[DFT-HSE06] NiCuSrF6 (C2, no. 5), neutral F interstitial (F_i), 27-atom cell, from the pure elements (remark: doubtful: it includes the strain energy of another functional's geometry): formation energy = 0.40 eV
[TM] Al3GaZn4La2 (P-4m2, no. 115), neutral La vacancy (V_La), 30-atom cell, from the pure elements (remark: doubtful: it includes the strain energy of another functional's geometry): formation energy = 5.13 eV
[PET-OMAD-S (machine-learned potential)] Ga3In4As2Sb5 (P1, no. 1), neutral As on the Ga site (As_Ga) (next to 6 Sb), 28-atom cell, from the pure elements: formation energy = 0.11 eV
[MACE-MPA-0 (machine-learned potential)] Sr3Ir4Sn4 (I-42m), neutral Sn-on-Sr antisite, 33-atom cell, from the pure elements: formation energy = 1.80 eV
[DFT-HSE06] Sn4Ge2STe5 (P3m1, no. 156), neutral Sn vacancy (V_Sn) (site 1 of 4), 36-atom cell, from the pure elements (remark: doubtful: it includes the strain energy of another functional's geometry): formation energy = 0.41 eV
[DFT (LDA)] MoReV2S8 (Pmm2, no. 25), neutral interstitial H (H_i), 24-atom cell, from the pure elements (remark: doubtful: it includes the strain energy of another functional's geometry): formation energy = -0.31 eV
[PET-MAD-S 1.6 (machine-learned potential)] PdPtSc2 (Fm-3m, no. 225), neutral Pd on the Sc site (Pd_Sc), 32-atom cell, from the pure elements: formation energy = 0.48 eV
[MACE-MPA-0 (machine-learned potential)] ordered WS0.5Se1.5 (Imm2, no. 44), neutral interstitial Li (Li_i), 24-atom cell, from the pure elements (remark: doubtful: it includes the strain energy of another functional's geometry): formation energy = -0.85 eV
[PET-OMat-S+D3(BJ) (machine-learned potential)] ordered ZnS0.5Se0.5 (Pm, no. 6), neutral S vacancy (V_S) (site 4 of 4), 32-atom cell, from the pure elements: formation energy = 3.88 eV
[OFR2] Mo3TiS8 (Pmm2, no. 25), neutral S vacancy (V_S) (site 1 of 4), 24-atom cell, from the pure elements (remark: doubtful: it includes the strain energy of another functional's geometry): formation energy = 2.44 eV
[mBEEF] Sc4PAsBi2 (P2/m, no. 10), neutral Sc vacancy (V_Sc) (next to 1 As, 3 Bi and 2 P), 32-atom cell, from the pure elements (remark: doubtful: it includes the strain energy of another functional's geometry): formation energy = 3.41 eV
[DFT-PBEsol] PtTi6Ge2 (P-62m, no. 189), neutral Ti vacancy (V_Ti) (13-fold site), 27-atom cell, from the pure elements: formation energy = 3.15 eV
[r2SCAN+D3(BJ)-ATM] Al3In2PAs4 (I-4m2, no. 119), neutral In on the Al site (In_Al) (next to 4 As), 30-atom cell, from the pure elements (remark: doubtful: it includes the strain energy of another functional's geometry): formation energy = 0.48 eV
[MACE-MPA-0 (machine-learned potential)] Al4Pt2RhRu (P4mm, no. 99), neutral Pt vacancy (V_Pt) (next to 8 Al, 5 Pt and 1 Ru), 32-atom cell, from the pure elements: formation energy = 1.59 eV
[DFT-PBEsol] YScZn6 (P4/mmm), neutral Y-on-Sc antisite, 32-atom cell, from the pure elements: formation energy = 0.04 eV
[r2SCAN+D3(BJ)-ATM] Tl3OAt (P6_3/mmc, no. 194), neutral At vacancy (V_At), 30-atom cell, from the pure elements (remark: doubtful: it includes the strain energy of another functional's geometry): formation energy = 2.88 eV